Task: estimate the HSE12s result for the (10-10) surface of ZrCu2Sn in P63/mmc (3.7 Å film).
Answer: electron work function 3.7 eV

Task: estimate the PBEsol result for the NbW2Mo8 (100) surface in C2/m (11.2 Å film).
Answer: electron work function 4.1 eV

Q: What does r2SCAN give for an Al-on-Ge substitution (4-fold site) in a sheet of Ge2Te3 (3.57% Al)?
A: The electron work function is 5.1 eV.

Q: What does HSE06 give for the CoPdSb2 (10-10) surface in P-3m1 (6.8 Å film)?
A: The electron work function is 4.6 eV.

Q: What does rMS-RPBEl give for the MgPdAuZn (110) surface in F-43m (11.1 Å film)?
A: The electron work function is 4.2 eV.

Task: estimate the r2SCAN result for the CaLa2O2 (100) surface in I4/mmm (8.2 Å film).
Answer: electron work function 2.5 eV

Task: estimate the r2SCAN+SOC result for the (110) surface of HfZrBi in I4mm (10.6 Å film).
Answer: electron work function 3.8 eV

Task: estimate the HSE06 result for the ScNiAlN (100) surface in P4/nmm (8.3 Å film).
Answer: electron work function 3.6 eV

Task: estimate the PBEsol result for a (100) slab of La2Rh2Pd (about 9 Å thick (on the ordered crystal's own axes)).
Answer: electron work function 3.2 eV

Task: estimate the LDA result for a (001) slab of TiPt4 (about 14 Å thick (on the ordered crystal's own axes), with Ir for the outermost Pt).
Answer: electron work function 4.6 eV

Task: estimate the PBEsol+SOC result for a (001) slab of yttrium monosulphide (YS) (about 11 Å thick, with Mn for the outermost Y).
Answer: electron work function 4.3 eV

Task: estimate the r2SCAN result for the Ag8Cu (0001) surface in P-31m (13.9 Å film).
Answer: electron work function 4.4 eV

Q: What does LDA give for the (110) surface of AgCu6 in Immm (4.2 Å film)?
A: The electron work function is 5.1 eV.

Task: estimate the r2SCAN result for the BaBi5 (100) surface in Immm (5.1 Å film).
Answer: electron work function 3.7 eV

Q: What does PBEsol give for the NdCo2P2 (101) surface in I4/mmm (7.1 Å film)?
A: The electron work function is 4.5 eV.

Q: What does HSE06 give for a (110) slab of Zr2NbAg (about 7 Å thick, with Au for the outermost Ag)?
A: The electron work function is 4.2 eV.

Task: estimate the PBEsol+D3 result for the Al2BP2As (100) surface in I-4m2 (5.5 Å film) (remark: doubtful).
Answer: electron work function 5.1 eV

Q: What does HISS give for the Ti4Nb3 (110) surface in I4/mmm (9.2 Å film)?
A: The electron work function is 4.7 eV.

Q: What does PBEsol give for the L12 AgCu3 (111) surface (4.3 Å film) (remark: doubtful)?
A: The electron work function is 4.8 eV.

Task: estimate the MS1 result for a (001) slab of Ti3In (about 10 Å thick ({10-10} on the underlying hexagonal axes)).
Answer: electron work function 4.1 eV

Task: estimate the r2SCAN result for the CaIn2Ir4Sn4 (001) surface in I-42m (4.8 Å film).
Answer: electron work function 4.6 eV

When Ag (Fm-3m) is measured, the work function is 4.74 eV.
Task: estimate the PBEsol+D3(BJ) result for the (311) surface of metallic silver (Ag) in Fm-3m (12.2 Å film).
Answer: electron work function 4.3 eV

Q: What does r2SCAN give for the Ge5Si4C (11-20) surface in R3m (5.7 Å film)?
A: The electron work function is 4.7 eV.

Q: What does HSE06 give for the Co5Ni2 (001) surface in C2/m (10.8 Å film)?
A: The electron work function is 4.0 eV.